Computed values

CH3CH2C adsorbed on Co(0001) by rev-vdW-DF2 => minimum bond length from adsorbed-species carbon to surface cobalt 1.87 Å, longest C–C bond in the adsorbed species 1.53 Å, longest C–H bond in the adsorbed species 1.11 Å